When Rh$_{2}$Zn$_{3}$Pt$_{3}$ [C222, #21] is calculated with DFT-PBEsol, the average volume per atom is 14 Å³ per atom.